| Formula | Case | Functional | Shortest nonbonded distance from adsorbate B to surface F [Å] | Largest change in B-H bond length on adsorption [Å] |
|---|---|---|---|---|
| B2H6 on the (101) face of fluorinated anatase TiO2 with 5.2 terminal F and 5.2 bridging F per nm² | 0.86 intact molecules per nm² | r2SCAN+rVV10 | 3.17 | 0.002 |